First-principles data

| crystal | case | functional | remark | result |
|---|---|---|---|---|
| Si dangling bond with mixed back-bonding (two O, one Si) near SiO2-covered Si(111) | 1.4 Å into the amorphous SiO2 from interface 1, total charge +1, reaction: Si-H + H in a bond of the channel → bare Si + H2 | HSE06 | one path at one site in one model; the reactants have a lower arrangement; this method missed its lab check | activation energy of the forward reaction 1.25 eV; total-energy change from initial to final state 0.16 eV |
| N dangling bond (two Si back-bonds) near the interface of nitrided SiO2 on Si0.75Ge0.25(110) under strain to the Si lattice | 0.3 Å into the amorphous SiO2 from interface 2, total charge -1, reaction: N-H + H in a bond of the channel → bare N + H2 | HISS | one path at one site in one model; the bonds that change differ from those named; not checked against measurements | activation energy of the forward reaction 1.38 eV; back-reaction barrier, E_b,rev 0.74 eV; total-energy change from initial to final state 0.63 eV |
| O vacancy near the amorphous SiO2/β-Ga2O3(-201) interface | 1.2 Å into the β-Ga2O3 from interface 2, total charge +1, reaction: H in the O vacancy → the vacancy + H on a nearby anion | r2SCAN | one path at one site in one model; may include a change elsewhere in the stack; not checked against measurements | activation energy of the forward reaction 2.14 eV; back-reaction barrier, E_b,rev 0.53 eV; total-energy change from initial to final state 1.61 eV |
| an O vacancy near the interface of HfO2/SiO2 on Si(110) | 0.4 Å into the amorphous SiO2 from interface 3, the second interface of SiO2 with HfO2, total charge 0, reaction: Si-Si + H2 → Si-H + H-Si | HISS | one path at one site in one model; the reactants have a lower arrangement; not checked against measurements | activation energy of the forward reaction 2.48 eV; total-energy change from initial to final state -0.32 eV |
| a regular O atom near the interface of Si4O5N2 on Si(001) | 0.5 Å into the amorphous Si4O5N2 from interface 2, total charge +1, reaction: H in a bond of the channel → H on the interface's O | HISS | one path at one site in one model; not checked against measurements | activation energy of the forward reaction 1.74 eV; back-reaction barrier, E_b,rev 1.19 eV; total-energy change from initial to final state 0.55 eV |
| O vacancy defect near the polar-face SiO2/4H-SiC interface, model no. 4 | 5.1 Å into the amorphous SiO2 from interface 1, the Si face, (0001), of 4H-SiC against SiO2, total charge 0, reaction: Si-Si + a free H atom → Si• + H-Si, or a bridge of H | RPBE | one path at one site in one model; may include a change elsewhere in the stack; the start is hardly a minimum; not checked against measurements | activation energy of the forward reaction 0.06 eV; total-energy change from initial to final state -2.20 eV |
| S vacancy near the a-HfO2/monolayer-WS2 interface | 1.5 Å into the monolayer WS2 from interface 2, total charge +1, reaction: H in the S vacancy → the vacancy + H on a nearby anion | HISS | one path at one site in one model; not checked against measurements | activation energy of the forward reaction 1.96 eV |
| O vacancy close to the GaN(0001)/HfO2 interface | 0.8 Å into the amorphous HfO2 from interface 1, the Ga face, (0001), of GaN against HfO2, total charge +2, reaction: H in the O vacancy + H on a nearby anion → the vacancy + H2 | HSE06 | one path at one site in one model; may include a change elsewhere in the stack; the reactants have a lower arrangement; not checked against measurements | activation energy of the forward reaction 1.37 eV; total-energy change from initial to final state 1.07 eV |
| an O vacancy near the interface of amorphous HfO2 on amorphous SiO2 | 1.3 Å into the amorphous HfO2 from interface 2, total charge 0, reaction: the O vacancy + H2 → 2 H on its cations | HSE06 | one path at one site in one model; not checked against measurements | activation energy of the forward reaction 0.17 eV; back-reaction barrier, E_b,rev 2.36 eV; total-energy change from initial to final state -2.19 eV |
| DB_In (back bonds to 2 As + 1 O) near the Al2O3/InAs interface on the In-terminated (001) face of InAs | 0.7 Å into the InAs from interface 2, the lower cation-terminated (001) face of InAs against Al2O3, total charge 0, reaction: In• + NH3 → In-NH2 + H | HSE06 | one path at one site in one model; the released atom ends up bonded, not free; more than one step, with one saddle converged; a carrier stays in the bands, so the reacting atoms have another charge; not checked against measurements | activation energy of the forward reaction 2.24 eV; back-reaction barrier, E_b,rev 1.00 eV |
| a regular O atom near the interface of HfO2 on Si(001) | 0.0 Å into the Si from interface 1, the upper (001) face of Si against HfO2, total charge +1, reaction: H in a bond of the channel → H on the interface's O | r2SCAN | one path at one site in one model; an end point may not be fully relaxed; not checked against measurements | activation energy of the forward reaction 1.73 eV |
| near-interface Ge dangling bond with two Si and one Ge back-bonds at SiO2 on strain-relaxed Si0.25Ge0.75(001) | 0.9 Å into the Si0.25Ge0.75 from interface 1, total charge 0, reaction: Ge-H + H2O → Ge-OH + H2 | r²SCAN+rVV10 | one path at one site in one model; an end point may not be fully relaxed; the reactants have a lower arrangement; not checked against measurements | activation energy of the forward reaction 1.78 eV |
| N-Ga2Al dangling bond near the polar Al0.25Ga0.75N/Si3N4 interfaces | 0.9 Å into the Al0.25Ga0.75N from interface 2, the N face, (000-1), of Al0.25Ga0.75N against Si3N4, total charge 0, reaction: N-H + H′2 → N-H′ + HH′ | HISS | one path at one site in one model; not checked against measurements | activation energy of the forward reaction 2.26 eV; back-reaction barrier, E_b,rev 2.26 eV; total-energy change from initial to final state 0.00 eV |
| a regular As-As bond near the interface of Al2O3 on As-terminated In0.5Ga0.5As(001) | 1.2 Å into the In0.5Ga0.5As from interface 1, the upper As-terminated (001) face of In0.5Ga0.5As against Al2O3, total charge 0, reaction: among the atoms of As-As + HCl, a step that breaks As-As and As-H and forms As-As and As-H | RPBE | one path at one site in one model; a more direct path may be much lower; not checked against measurements | activation energy of the forward reaction 1.50 eV; back-reaction barrier, E_b,rev 2.23 eV |
| Ga dangling bond back-bonded to three N atoms near the Al2O3/Al0.25Ga0.75N(0001) interface | 0.9 Å into the Al0.25Ga0.75N from interface 1, the Ga face, (0001), of Al0.25Ga0.75N against Al2O3, total charge 0, reaction: Ga-H + NH3 → Ga-NH2 + H2 | r2SCAN | one path at one site in one model; an end point may not be fully relaxed; not checked against measurements | activation energy of the forward reaction 0.75 eV; back-reaction barrier, E_b,rev 0.74 eV; total-energy change from initial to final state 0.01 eV |
| DB_In (back bonds to 2 P + 1 O) near the Al2O3/InP interface on the In-terminated (001) face of InP | 0.4 Å into the InP from interface 2, the lower cation-terminated (001) face of InP against Al2O3, total charge 0, reaction: In-H + H′2 → In-H′ + HH′ | RPBE | one path at one site in one model; not checked against measurements | activation energy of the forward reaction 0.64 eV |
| a Ge dangling bond (backed by three Ge) near the interface of GeO2 on Ge(001) | 1.5 Å into the Ge from interface 2, total charge 0, reaction: Ge• + H2O → Ge-OH + H | HSE06 | one path at one site in one model; more than one step, with one saddle converged; not checked against measurements | activation energy of the forward reaction 1.70 eV |
| near-interface oxygen vacancy in a-La2O3/a-SiO2 | 2.4 Å into the amorphous La2O3 from interface 1, total charge 0, reaction: the O vacancy + H2 → 2 H on its cations | r2SCAN | one path at one site in one model; the start was held apart, and is no minimum; a doubtful saddle; no saddle lies above both ends; a lower spin state wasn't relaxed; not checked against measurements | activation energy of the forward reaction 0.00 eV |
| an O vacancy near the interface of orthorhombic Hf0.5Zr0.5O2(100) on amorphous Al2O3 | 0.1 Å into the orthorhombic Hf0.5Zr0.5O2 from interface 2, total charge +1, reaction: H in the O vacancy → the vacancy + H on a nearby anion | HSE06 | one path at one site in one model; the reactants have a lower arrangement; not checked against measurements | activation energy of the forward reaction 3.03 eV |
| Ge dangling-bond defect of the Ge_2O≡Ge type near the interface of Al2O3 on Ge(001) | 0.3 Å into the Ge from interface 2, the lower (001) face of Ge against Al2O3, total charge 0, reaction: Ge-H + H2O → Ge-OH + H2 | HSE06 | one path at one site in one model; not checked against measurements | activation energy of the forward reaction 1.76 eV; back-reaction barrier, E_b,rev 0.81 eV; total-energy change from initial to final state 0.95 eV |
| a Si dangling bond (backed by three Si) near the interface of Al2O3 on Si(001) | 0.5 Å into the Si from interface 2, the lower (001) face of Si against Al2O3, total charge 0, reaction: Si-F + H2O → Si-OH + HF | r2SCAN | one path at one site in one model; not checked against measurements | activation energy of the forward reaction 1.36 eV; back-reaction barrier, E_b,rev 1.00 eV; total-energy change from initial to final state 0.36 eV |
| C DB backed by three Si atoms near the 4H-SiC(0001)/Al2O3 interface | 0.9 Å into the 4H-SiC from interface 2, the C face, (000-1), of 4H-SiC against Al2O3, total charge 0, reaction: C-H + H′2 → C-H′ + HH′ | RPBE | one path at one site in one model; the same calculation in HSE06 missed its lab check | activation energy of the forward reaction 1.30 eV; back-reaction barrier, E_b,rev 1.30 eV; total-energy change from initial to final state 0.00 eV |
| intact Al–Sn bond near the interface of amorphous Al2O3 on a SnO(001) substrate | 0.7 Å into the SnO from interface 1, total charge 0, reaction: Al-Sn + HF → Al-F + H-Sn | HSE06+D3(BJ) | one path at one site in one model; may include a change elsewhere in the stack; more than one step, with one saddle converged; not checked against measurements | activation energy of the forward reaction 1.59 eV |
| near-interface oxygen vacancy in a-Al2O3/a-SiO2 | 5.2 Å into the amorphous Al2O3 from interface 1, total charge 0, reaction: among the atoms of the O vacancy + H2, a step that breaks Al-O, Al-H, Al-H, Al-O, Al-H and Al-O and forms Al-O, Al-O, Al-O and Al-H | RPBE | one path at one site in one model; a more direct path may be much lower; more than one step, with one saddle converged; not checked against measurements | activation energy of the forward reaction 1.03 eV |